DFT results

HfZr2MoN4 (P-6m2) by DFT-LDA -> formation energy -1.71 eV/atom
ordered PdIn0.5Al0.5 (P4/mmm) by mBEEF -> formation energy -0.83 eV/atom
Re2MoS4SeTe (Cm) by vdW-DF (remark: doubtful: it includes the strain energy of another functional's geometry) -> formation energy -0.44 eV/atom
In2AlSb3 (P3m1) by DFT (PBEsol) -> formation energy -0.08 eV/atom
ZnAl2Te4 (Fd-3m) by r2SCAN meta-GGA -> formation energy -0.49 eV/atom
ZrCuSn (P-6m2) by TM -> formation energy -0.47 eV/atom
NbTiGe (I4/mmm) by MACE-MPA-0 (machine-learned potential) -> formation energy -0.52 eV/atom
Si2CSn (Fmm2) by DFT (PBEsol) -> formation energy 0.40 eV/atom
Ga5N2As3 (R3m) by PET-MAD-S 1.6 (machine-learned potential) -> formation energy -0.20 eV/atom
HfAg3S4 (P-43m) by vdW-DF2 -> formation energy -0.68 eV/atom
KCdSb (P63/mmc) by PET-OMAD-S+D3(BJ) (machine-learned potential) -> formation energy -0.34 eV/atom
CuAgBi2O4 (C2/m) by r²SCAN+rVV10 -> formation energy -0.89 eV/atom